Calculated properties

We ran rev-vdW-DF2 on interstitial sulfur beneath the stepped Ir(211) surface (S in its lowest-energy position at depths up to 2.15 Å, 1.4 atoms nm⁻²) (remark: a host atom moved far off its site) and found that its S vib. freq. (fixed host, min. of 3 modes) is 262 cm^-1, its S vibrational frequency (second highest of three modes, frozen lattice) is 396 cm^-1 and its S local vibrational mode (LVM) frequency, highest of three, host frozen is 398 cm^-1.
When a La–Y defect pair (La_Zr–Y_Zr) in ordered Hf0.5Zr0.5O2 (Pc) (polar orthorhombic phase, Hf and Zr in alternate (001) planes, charge -1, spin 1/2, about C1 symmetry, nucleus: Hf with 7 O at 2.03 to 2.29 Å, 4.04 Å from the atom with the most spin) is calculated with r²SCAN on HSE06 geometries (remark: this charge is never the stable one), the integrated spin magnetization in the atom's Voronoi volume is 0.007 electrons.
We ran HSE06 on r²SCAN geometries on an O atom (bonded to 1 In, 1 Ga and 2 Zn; 3.01 Å from the defect) at an O vacancy holding one H (charge +1; as H on metal; the missing O was bonded to 3 In; nearest metals In at 2.0 Å, In at 2.1 Å, In at 2.3 Å, Zn at 2.8 Å and Ga at 3.3 Å) in a-InGaZnO (In:Ga:Zn = 3:1:1) (remark: such values missed their lab check; a learned potential made the glass; includes a lasting rearrangement of the glass) and found that its ¹⁷O quadrupole coupling constant (C_Q) is -2.28 MHz.
We ran PBEsol on HSE06 geometries on an Y–Y defect pair (Y_Hf–Y_Hf) in hafnon (hafnium silicate) (charge 0, spin 1, about C2h symmetry, nucleus: Hf with 8 O at 2.10 to 2.30 Å, 4.14 Å from the atom with the most spin, mean of 2 alike) and found that its integrated spin magnetization in the atom's Voronoi volume is -0.001 electrons.
When the etch step (*Si)GeCl3 → *SiCl + GeCl2(g) (GeCl2 leaving; once the site has reacted with 2 Cl2) on Si0.5Ge0.5(100)-2×1 with one Cl saturating the dangling bond of each dimer atom (at the Ge that starts bonded to Cl at 2.18, Cl at 2.18, Cl at 2.20, Cl at 2.77 and Si at 2.53 Å, whose 2.18 Å bond breaks, whose 2.53 Å bond breaks, 1.22 nm² cell) is calculated with HSE06-D3(BJ)//r²SCAN+rVV10 with a ωB97M-V cluster correction (remark: r2SCAN+rVV10 missed its lab check on desorption; includes the strain of a crowded layer; may include the relief of strain in an etched pit; one random arrangement of the alloy; other bonds change too), the reaction energy ΔE with the products at infinite separation is -0.54 eV and the desorption energy E_des of the volatile product is 0.15 eV.
When orthorhombic zirconia (Pca21) (polar orthorhombic, axes b < c < a, uniaxial tension along [001], other stresses relaxed) is calculated with DFT (r2SCAN), the lateral strain ε_lat normal to the plane containing the load axis and [100] at 8.8% longitudinal tensile strain is -3.4 % and the lateral strain ε_lat normal to the plane containing the load axis and [100] at 10% longitudinal tensile strain is -5.0 %.
We ran ωB97X-D3(BJ) on the gas-phase ligand exchange Ir(hfac)(CO)2 + SiH2Cl2 → IrCl(CO)2 + SiH2ClOC(CF3)(CHC(CF3)(O)) (hfac: hexafluoroacetylacetonate) and found that its Δ‡S at 298 K and 1 bar (singlet PES, referenced to separated reactants) is -182.1 J/(mol K) and its change in zero-point energy on going from the free reactants to the singlet transition state is 2.3 kJ/mol.
When the etch step (*O)2Si(OH)2 + HF(g) + NH3(g) → (*O)SiF(OH)2 + *OH + NH3(g) (HF breaking the Si-O back bond, with NH3 as the proton's relay) on amorphous SiO2 (4.1 OH/nm²) (starting geometry around one Si atom: Si-O bonds of 1.60, 1.63, 1.64 and 1.64 Å, in a cell of 1.45 nm²) is calculated with RPBE//r²SCAN+rVV10 (remark: not checked against measurements; one patch of a glass that a learned potential made; one site of one small amorphous model; the surface is metastable, as it has a lower form), the overall reaction energy, separated reactants to separated products is -0.18 eV, the best-site net reaction energy including product desorption, relative to the separated reactants is -0.79 eV and the energy of the adsorbed products relative to the separated reactants, before desorption is -0.50 eV.
We ran r²SCAN ΔSCF on a Ga atom (with a share of the trapped electrons; neighbours O at 1.86, 1.93 and 1.94 Å; nearest metal Ga at 2.51 Å; 2.6 Å from the defect) at interstitial H (charge -1; as a hydroxyl; nearest metals Zn at 2.5 Å, Ga at 2.5 Å, Ga at 2.5 Å, Ga at 2.6 Å and Ga at 2.8 Å) in gallium zinc oxide (amorphous, 5 Ga per 1 Zn) (remark: not checked against measurements; a learned potential made the glass; metals trap two of the electrons; includes a lasting rearrangement of the glass; without the cell's charged background, about 0.2 eV higher per unit of positive charge) and found that its ΔBE(Ga 2p) relative to the Ga mean in the defect-free film is -0.18 eV.
We ran HSE06 on r²SCAN geometries on a Zn atom (bonded to 4 O; 3.76 Å from the defect) at an O vacancy (charge +2; the missing O was bonded to 1 In and 3 Zn; nearest metals Zn at 1.9 Å, Zn at 2.3 Å, In at 2.3 Å, Zn at 2.6 Å and Zn at 2.9 Å) in indium zinc oxide (amorphous, 1 In per 2 Zn) (remark: such values missed their lab check; a learned potential made the glass) and found that its nuclear quadrupole coupling constant C_Q of ⁶⁷Zn is 10.5 MHz.
When an Al–F defect pair (Al_Si–F_O) in orthorhombic disilicon dinitride oxide (Cmc21) (charge -1, spin 1/2, about C1 symmetry, nucleus: Al with 3 N at 1.83 to 1.87 Å and 1 F at 1.84 Å, part of the defect, 2.86 Å from the atom with the most spin) is calculated with hybrid DFT (HSE06) (remark: this charge is never the stable one; the isotropic part lacks core polarization), the isotropic ²⁷Al HFCC is 58.3 MHz and the b(²⁷Al) = (A_∥ − A_iso)/2 is 8.02 MHz.
We ran DD-r²SCAN on a Sr–vacancy defect pair (Sr_Hf–V_O) in monoclinic hafnium oxide (3-coordinate O site, mean O–Hf bond length 2.08 Å, spin-only moments 1 μB (charge -1) and 0 μB (charge -2)) and found that its ΔQ in the one-dimensional configuration coordinate diagram (-1/-2) is 2.99 amu^½ Å and its maximum displacement of any atom between the q = -1 and q = -2 geometries is 0.17 Å.